[ωB97X-D3(BJ)] gaseous Si(CH2Ph)F3⁺, doublet, cation of: (benzyl)trifluorosilane: Si-C distance (center to ligand) = 1.891 Å, Si-F distance (center to ligand) = 1.562 Å, smallest C-Si-F angle = 108 degrees, largest C-Si-F angle = 109 degrees, smallest F-Si-F angle = 110 degrees, largest F-Si-F angle = 111 degrees
[B3LYP-D4/C-PCM] first transition state in the aqueous oxidation of the Si-C bond of Si(OH)3-CH2SiH3 (a cluster model of SiC or SiCO) by peracetic acid, 3 further explicit waters, etchant at 1 mol/L, multistep oxidation; at this point: Si-O forms and H transfer: Si-C distance (bond to the leaving group) = 1.857 Å, magnitude of the imaginary frequency = 110 cm-1, Si-O distance (forming bond) = 2.420 Å, angle between the forming bond and the bond to the leaving group = 79 degrees
[ωB97X-D3(BJ)] gaseous Si(CF3)F2, name: difluoro(trifluoromethyl)silicon: Si-C distance = 1.951 Å, Si-F distance (center to ligand) = 1.590 Å, C-Si-F angle = 106 degrees, F-Si-F angle = 108 degrees
[ωB97X-D3(BJ)] gaseous SiEt, name: ethylsilicon: Si-C distance (center to ligand) = 1.890 Å